Calculated properties

With HSE06, we obtain for Al on Ga's site with added H near the interface of amorphous Al2O3 on β-Ga2O3(-201) (site 2.3 Å deep in the β-Ga2O3 layer from interface 1) (remark: one site in one model; shallow levels aren't counted; its depth differs with its charge) a stable charge across the gap of β-Ga2O3 of 1 e.